Computed values

Calculations on AlCoTh (C2/m, no. 12) with PBEsol, from the Fermi surface yield a mean plasma frequency of 3.00 eV.
With anisotropic Eliashberg theory in PBEsol, we obtain for Heusler Ag2InY a superconducting temperature by anisotropic Eliashberg theory of 0.1 K.
With r2SCAN, we obtain for La3GaBr3 (Pm-3m) a plasma energy in r2SCAN of 2.37 eV, a resistivity at 300 K of a square wire 8 nm wide in r2SCAN of 93.0 μΩ cm, a phonon-limited resistivity at 77 K by Ziman's formula in r2SCAN of 6.54 μΩ cm, a rise of the phonon-limited resistivity with temperature at 300 K in r2SCAN of 0.35 % per K, a Drude lifetime of the electrons at 300 K in r2SCAN of 24.8 fs and a ratio of the highest to the lowest resistivity by direction in r2SCAN of 1.
With HSE06+D3, we obtain for HgHCO2 (C2/m) an energy of formation of -0.68 eV per atom.
Calculations on CsScSe2 (R-3m, no. 166) with r2SCAN+rVV10 yield a static permittivity of 13.7.
Calculations on KNO (P-1) with HSE06, on the structure from r2SCAN yield an electronic permittivity in HSE06 of 2.45.
Calculations on CuGaSc2 (P4/mmm, no. 123) with r2SCAN yield a net moment of 0.00 μB per atom.
Calculations on Hf2PI2 (R-3m) with r2SCAN yield a root-mean-square Fermi velocity of 7.61 10⁵ m/s and a mean plasma frequency within the layers in r2SCAN of 4.44 eV.
With r2SCAN, we obtain for B6Mo2Sc (R-3m, no. 166) a net moment of 0.00 μB per atom.
Calculations on As2Te2W (P3m1, no. 156) with r2SCAN+rVV10 yield a net moment of 0.00 μB per atom.
Calculations on Ca4PdCd3 (P4/mmm) with r2SCAN yield a volume of 26.1 Å³ per atom.
Calculations on cubic BiLi3 with r2SCAN+rVV10 yield a volume of 18.6 Å³ per atom.